Calculated properties

compound & symmetry & system & method & result \\
\hline
ordered Cd$_{0.6}$Zn$_{0.4}$Se$_{0.6}$Te$_{0.4}$ & Cm, #8 & -0.75% uniaxial strain along [100] & PET-OMat-S (machine-learned potential) & volume per atom 29.6 Å^3/atom \\
LiZrIrSn & F-43m, #216 & - & DFT-PBEsol & volume per atom 16.5 Å^3/atom \\
CuC2N3 & Cmcm & - & rVV10 & effective mass of electrons 0.38 m_e \\
carbon dioxide (CO$_{2}$) & Pbcn, #60 & at 3 GPa & HSE06+D3 & calculated smallest valence-to-conduction band gap at the same k-point 8.537 eV \\